Formula & Case & Functional & Remark & Common logarithm of the pseudo-unimolecular rate constant in s⁻¹ at 200 °C with the co-reactant at 100 Pa & Common logarithm of the pseudo-unimolecular rate constant in s⁻¹ at 300 °C with the co-reactant at 100 Pa & Common logarithm of the pseudo-unimolecular rate constant in s⁻¹ at 400 °C with the co-reactant at 100 Pa \\
\hline
the gas-phase reaction IrCp(chd) + H2 → IrH(chd) + CpH & chd: 1,3-cyclohexadiene & transition-state theory on ωB97M(2)//PBE0-D3(BJ) & not checked against measurements; the saddle lies below the separated products; oxidative addition wasn't searched & -19.6 & -14.4 & -10.7 \\
gas-phase reaction SiHMe(OEt)2 + HF → SiHF(OEt)2 + CH4 & - & transition-state theory on r2SCAN-D4//PBE0-D3(BJ) & not checked against measurements; the barrier from the reactants' complex may be much higher & -10.5 & -8.4 & -6.8 \\
gas-phase reaction Zn(NEt2)2 + NH3 → Zn(NH2)(NEt2) + HNEt2 & - & transition-state theory on CCSD(T)//PBE0-D3(BJ) & not checked against measurements; the saddle lies below the separated products; the barrier from the reactants' complex may be much higher & 1.4 & 1.6 & 1.7 \\
gas-phase reaction Al(NMe2)3 + NH3 → Al(NH2)(NMe2)2 + HNMe2 & - & transition-state theory on CCSD(T)//PBE0-D3(BJ) & not checked against measurements; the saddle lies below the separated products; the reactants first form a complex; the barrier from the reactants' complex may be much higher & 5.0 & 4.6 & 4.4 \\
the gas-phase reaction Sb(OiPr)3 + NH3 → Sb(NH2)(OiPr)2 + iPrOH & - & transition-state theory on ωB97M-V//PBE0-D3(BJ) & not checked against measurements; the barrier from the reactants' complex may be much higher & -4.8 & -3.6 & -2.7 \\
gas-phase reaction GaMe3 + NH3 → GaMe2(NH2) + CH4 & - & transition-state theory on r2SCAN-D4//PBE0-D3(BJ) & not checked against measurements; the barrier from the reactants' complex may be much higher & -3.6 & -2.5 & -1.6 \\
gas-phase reaction Ru(EtCp)(dmpd) + H2O → Ru(dmpd)(OH) + EtCpH & dmpd: 2,4-dimethylpentadienyl & transition-state theory on CCSD(T)//PBE0-D3(BJ) & not checked against measurements; the saddle lies below the separated products; the barrier from the reactants' complex may be much higher & -18.3 & -14.7 & -12.2 \\
gas-phase reaction Ir(EtCp)(cod) + H2O → Ir(OH)(cod) + EtCpH & cod: 1,5-cyclooctadiene & transition-state theory on r2SCAN-D4//PBE0-D3(BJ) & not checked against measurements; the saddle lies below the separated products; the barrier from the reactants' complex may be much higher & -11.2 & -7.6 & -5.0 \\
gas-phase reaction Ir(EtCp)(CO)2 + NH3 → Ir(NH2)(CO)2 + EtCpH & - & transition-state theory on r2SCAN-D4//PBE0-D3(BJ) & not checked against measurements; the saddle lies below the separated products; the barrier from the reactants' complex may be much higher & -8.3 & -6.5 & -5.2 \\
gas-phase reaction MoF5 + SiH4 → MoHF4 + SiH3F & - & transition-state theory on PBE0-D3(BJ) & not checked against measurements & -2.8 & -1.9 & -1.2 \\
gas-phase reaction Ge(NMe2)4 + NH3 → Ge(NH2)(NMe2)3 + HNMe2 & - & transition-state theory on CCSD(T)//PBE0-D3(BJ) & not checked against measurements; the barrier from the reactants' complex may be much higher & -12.0 & -9.4 & -7.6 \\
gas-phase reaction ZrCl4 + H2S → ZrCl3(SH) + HCl & - & transition-state theory on CCSD(T)//PBE0-D3(BJ) & not checked against measurements; the barrier from the reactants' complex may be much higher & -4.3 & -2.9 & -2.0 \\
gas-phase reaction Sn(OiPr)4 + H2S → Sn(OiPr)3(SH) + iPrOH & - & transition-state theory on PBE0-D3(BJ) & not checked against measurements; the barrier from the reactants' complex may be much higher & 3.4 & 3.3 & 3.3 \\
the gas-phase reaction NiF2 + H2 → NiHF + HF & - & transition-state theory on ωB97M-V//PBE0-D3(BJ) & not checked against measurements; the saddle lies below the separated products; oxidative addition wasn't searched & -3.2 & -1.7 & -0.7 \\
the gas-phase reaction HfMe4 + NH3 → HfMe3(NH2) + CH4 & - & transition-state theory on CCSD(T)//PBE0-D3(BJ) & not checked against measurements; the barrier from the reactants' complex may be much higher & -0.8 & 0.0 & 0.5 \\
gas-phase reaction SiMe(OMe)3 + NH3 → SiMe(NH2)(OMe)2 + MeOH & - & transition-state theory on r2SCAN-D4//PBE0-D3(BJ) & not checked against measurements; the barrier from the reactants' complex may be much higher & -11.2 & -8.9 & -7.2 \\